crystal & case & theory & remark & average static permittivity ⟨ε_s⟩ & zero-frequency dielectric constant for E ⊥ film plane & static dielectric constant along a & static permittivity ε_b & static k value in the c direction \\
\hline
perovskite-structured SrTiO3 & film with -2% biaxial strain in the (111) plane, P-1 symmetry, pseudocubic frame with a ≤ b ≤ c, single-domain state at constant strain and 0 K & PBEsol & the same calculation in r2SCAN+rVV10 missed its lab check; a very soft mode makes the permittivity uncertain normal to the film; functionals disagree over twofold along one direction; omits the quantum motion that keeps real SrTiO3 non-polar & 560 & 900 & 620 & 590 & 450 \\